First-principles data

transition-state theory on optB88-vdW//r2SCAN+rVV10 (no better than guessing on published processes) gives the initial uptake of (diisopropylamino)silane after the inhibitor aniline (100 Pa; a layer with a one-molecule gap in each cell wherever it stays) on Mo(110) (clean) vs. a-SiO2 (4.1 OH nm⁻²) (P_prec = 10 Pa) (remark: r2SCAN+rVV10 missed its lab check on sticking probabilities; first steps on ideal surfaces, not a film's selectivity; one patch of a glass that a learned potential made; the reference surface relaxed to a lower form; the slab has a lower form; this approach missed its lab check on selectivity; uptake on Mo(110) may be too high) an orders of magnitude by which uptake on Mo(110) is faster than on SiO2 at 150 °C of 0.0, an orders of magnitude by which uptake on Mo(110) is faster than on SiO2 at 250 °C of 0.0 and an orders of magnitude by which uptake on Mo(110) is faster than on SiO2 at 350 °C of 0.1.